Computed values

| compound | symmetry | functional | formation energy [eV/atom] |
|---|---|---|---|
| Sc7Zn3B12 | Pmmm | r2SCAN | -0.7 |